DFT results

clean monoclinic HfO$_{2}$(-111) surface, F atom (bonded to 2 Hf of the surface; F-surface Hf 2.04 to 2.53 Å) of the adsorbed product of the step WF5* → WF4* + F* (earlier: WF6 dissociates at its bond to F), areal coverage of 0.76 per square nanometer | r2SCAN+rVV10 (remark: the product may have lower forms) | vertical offset Δz from the highest non-H atom of the pre-adsorption surface: 0.2 angstrom
a-Al$_{2}$O$_{3}$ (7.2 F/nm²), F atom (bonded to C; F-C 1.35 Å) of intact adsorbed hexafluorobutadiene, areal coverage of 0.90 per square nanometer | r2SCAN+rVV10 (remark: one small patch, and a learned potential made the glass; the surface is metastable, as it has a lower form) | vertical offset Δz from the highest non-H atom of the pre-adsorption surface: 1.1 angstrom